Calculated properties

Formula  Case  Functional  Remark  ¹¹⁵In NMR quadrupolar coupling parameter C_Q [MHz]
underdense amorphous InGaZnO₄ of density 4.75 g/cm³  In atom (bonded to 4 O; to 5 O without the defect; 2.29 Å from the defect) at an O vacancy (charge 0; the missing O was bonded to 2 In and 1 Ga; nearest metals Ga at 1.4 Å, In at 1.7 Å, In at 2.3 Å, Ga at 3.3 Å and Zn at 3.8 Å)  LAK on r2SCAN geometries  such values missed their lab check, which had only other elements; a learned potential made the glass  -328